DFT results

tetragonal TlAlH₄ (space group I4/mcm) was studied in SevenNet-l3i5 (machine-learned potential), where its volume equals 12.7 Å^3/atom.